DFT results

rhombohedral PbCdSSe (space group R3m, rhombohedral) was studied in DFT-r2SCAN, where its computed E_gap equals 0.88 eV.
monoclinic ordered AlAs0.875Sb0.125 (space group Pm, monoclinic) (+2% biaxial strain in the (001) plane) was studied in PET-OMat-S (machine-learned potential), where its cell volume per atom equals 24.9 Å^3/atom.
Within DFT-PBEsol, orthorhombic NiPdGe2 (space group Pmn2_1, orthorhombic) (-1.2% biaxial strain in the (001) plane) is found to have a unit-cell edge length a of 3.476 Å, a unit-cell parameter b of 5.470 Å, a c lattice constant of 6.067 Å, a density ρ of 8.935 g/cm³, a nearest-neighbor distance averaged over all atoms of 2.402 Å and a shortest bond length from Ge to its first coordination sphere of 2.391 Å.
BaFe2PAs (space group I4mm) was studied in DFT-PBE, where its density of states within about 0.2 eV of the Fermi energy equals 0.600 states/eV per atom.
orthorhombic TiSi2O6 (space group C222, orthorhombic) (at 3 GPa) was studied in GLLB-SC, where its computed E_gap equals 6.97 eV.
Within DFT-PBEsol, AgTl4 (space group Im-3m) (at 2 GPa) (remark: doubtful) is found to have a density of states within about 0.2 eV of the Fermi energy of 0.435 states/eV per atom.
orthorhombic NiPd (space group Imma, orthorhombic) was studied in SevenNet-l3i5 (machine-learned potential), where its polycrystalline transverse sound velocity equals 2.493 km/s and its elastic Debye temperature θD equals 350.4 K.
Within PBE+D3(BJ), hexagonal NbYAs2Cl2 (space group P-6m2, hexagonal) is found to have a cell volume per atom of 21.1 Å^3/atom.
monoclinic Ti2ZrPb3O9 (space group Pm, monoclinic) was studied in DFT-r2SCAN (remark: doubtful), where its hole effective mass (harmonic mean over directions) equals 0.541 mₑ.
Within revPBE, orthorhombic Zn3Mn2VTi2 (space group Amm2, orthorhombic) (remark: doubtful) is found to have a density of states within about 0.2 eV of the Fermi energy of 0.728 states/eV per atom, a spin polarization P close to the Fermi level of 11.70 % and a maximum atom-resolved spin moment of 2.360 μ_B.
L12 scandium trialuminide (space group Pm-3m, cubic) was studied in DFT-r2SCAN, where its density of states within about 0.2 eV of the Fermi energy equals 0.301 states/eV per atom and its average vF equals 7.840 10⁵ m/s.
rhombohedral ordered Na0.5Li0.5NbO3 (space group R3, rhombohedral) (-3.6% biaxial strain in the (0001) plane) was studied in DFT-PBEsol (remark: doubtful), where its hole effective mass (harmonic mean over directions) equals 2.323 mₑ.